DFT-r2SCAN predicts that P substituting for N in Sr4N2BrI (space group R-3m) (1 in 8) has an a-axis length of 4.042 Å, a c-axis lattice parameter of 45.29 Å, an average bond length at the dopant site (6 nearest neighbors) of 2.864 Å and a ΔV<sub>atom</sub>/V<sub>atom</sub> of 3.583 %. DFT-r2SCAN gives the (100) surface of IrPt3 (space group P4/nmm) (8.2 Å film) (remark: doubtful: it includes the strain energy of another functional's geometry) a surface energy σ of 2.3 J m⁻². DFT-PBEsol gives Ca2NbN3 (space group C2/c) an incompressibility of 125 GPa. DFT-HSE06 predicts that a neutral Mn-on-Si antisite (4-fold site) in LaYMn4Si4 (space group P4/mmm) (30-atom cell) has an average DOS within approximately ±0.4 eV of the Fermi level of 0.424 states/eV per atom, a spin polarisation in the vicinity of the Fermi level of -20.57 %, a total spin magnetic moment of the cell of 48.18 μB and a maximum spin magnetic moment on a single atom of 3.895 μB. DFT-HSE06 gives a Mn<sub>Fe</sub> center in Ca<sub>2</sub>FeSbO<sub>6</sub> (space group P2<sub>1</sub>/c, no. 14) (1 in every 4 substituted) (remark: not the ground state) an a-axis length of 5.440 Å, a length of lattice vector b of 5.573 Å, a c-axis lattice parameter of 9.407 Å, an average bond length at the dopant site (6 nearest neighbors) of 2.018 Å and a ΔV<sub>atom</sub>/V<sub>atom</sub> of -0.099 %. r²SCAN+D3(BJ)-ATM predicts that a P<sub>S</sub> center in CaCu<sub>2</sub>GeS<sub>4</sub> (space group I-42m, no. 121) (1 in every 16 substituted) (remark: doubtful: it includes the strain energy of another functional's geometry) has a substitutional energy of 1.7 eV. WC gives a Cr<sub>Ge</sub> center in A15 V<sub>3</sub>Ge (space group Pm-3n, no. 223) (25% Cr doping) an average DOS within approximately ±0.4 eV of the Fermi level of 1.094 states/eV per atom. DFT (LDA) gives a neutral Ga<sub>Sb</sub> center in Y<sub>8</sub>GaSb<sub>3</sub>Te<sub>4</sub> (space group R-3m, no. 166) (periodic cell with 32 atoms) an average DOS within approximately ±0.4 eV of the Fermi level of 0.336 states/eV per atom. DFT-HSE06 predicts that LuInO<sub>3</sub> (001) (space group Pnma, no. 62) (10.8 Å thick layer) has a calculated direct band gap of 3.120 eV. DFT (LDA) predicts that SrPd (space group C2/m, no. 12) has an average DOS within approximately ±0.4 eV of the Fermi level of 0.615 states/eV per atom. r²SCAN+D3(BJ)-ATM+SOC gives RhAu7 (space group Fm-3m) an average DOS within approximately ±0.4 eV of the Fermi level of 0.561 states/eV per atom. DFT-PBEsol predicts that a P<sub>C</sub> center in TaC (tantalum monocarbide) (space group I4/mmm, no. 139) (-1.6% biaxial strain in the (001) plane, 1/16 doping) (remark: doubtful) has a substitutional energy of 2.6 eV. DFT-HSE06 gives Sb substituting for In (site 1 of 2) in monoclinic InVO4 (space group C2/m) (1 in 4) a substitutional energy of 1.6 eV. MACE-MPA-0 (machine-learned potential) predicts that a Sc<sub>Ba</sub> center in BaSrHfZrO<sub>6</sub> (space group P2<sub>1</sub>, no. 4) (1 in every 4 substituted) has a substitutional energy of 0.4 eV. PET-OMat-S (machine-learned potential) gives La<sub>3</sub>Fe<sub>2</sub>B<sub>2</sub>N<sub>3</sub> (space group I4/mmm, no. 139) an atomic volume of 14 Å³ per atom. DFT-r2SCAN predicts that CdSe (cadmium selenide) (space group Fm-3m, no. 225) has an a-axis length of 5.696 Å. DFT-HSE06 predicts that gamma-tungstic oxide has a calculated largest eigenvalue gap in the neighborhood of the Fermi level of 2.950 eV and a calculated energy gap between occupied and unoccupied states of 2.950 eV. When it is measured, the band gap is 2.6 eV. DFT-HSE06 gives BeAg2SnS4 (space group #82) an a-axis length of 5.737 Å, a c-axis lattice parameter of 10.34 Å, a ρ of 4.606 g/cc, a mean distance to the closest neighbouring atom of 2.267 Å and an average distance between each S atom and its closest neighbour of 2.117 Å. DFT-HSE06 gives AlVO<sub>4</sub> (aluminum orthovanadate) (space group Pnc2, no. 30) a calculated largest eigenvalue gap in the neighborhood of the Fermi level of 3.430 eV and a calculated energy gap between occupied and unoccupied states of 3.430 eV. DFT-HSE06 gives V<sub>3</sub>FePt<sub>12</sub> (space group P4/mmm, no. 123) an average DOS within approximately ±0.4 eV of the Fermi level of 0.432 states/eV per atom, a spin polarisation in the vicinity of the Fermi level of 4.64 % and a maximum spin magnetic moment on a single atom of 3.869 μB. PET-OMAD-S (machine-learned potential) gives ordered Sc<sub>1.5</sub>In<sub>0.5</sub>N (space group P6<sub>3</sub>/mmc, no. 194) an elastic stiffness coefficient c<sub>44</sub> of 72.55 GPa and a Voigt-Reuss-Hill Poisson ratio ν<sub>VRH</sub> of 0.221. OFR2 predicts that a neutral Cu-on-Sc antisite in Mg2ScCu (space group P4mm) (32-atom cell) has an average DOS within approximately ±0.4 eV of the Fermi level of 0.575 states/eV per atom. DFT-PBEsol predicts that HfNb<sub>11</sub> (010) (space group Cmmm, no. 65) (13.9 Å thick layer) has an average DOS within approximately ±0.2 eV of the Fermi level of 1.384 states/eV per atom. DFT-r2SCAN gives CaRuP (101) (space group P4/nmm, no. 129) (10.4 Å thick layer) (remark: doubtful: the cells may differ in a second way, such as a distortion that only some of them made, so their differences needn't come from the stated change) an electron work function of 3.3 eV.